Computed values

formula; space group; functional; computed band gap [eV]
Ga₃O₄; #186; HSE06; 2.59